Calculated properties

Ca<sub>6</sub>Dy<sub>4</sub>As<sub>6</sub>S<sub>3</sub> (No. 12) was studied in r²SCAN, where its density equals 4.79 g/cm³ and its energy above competing phases equals 91 meV/atom.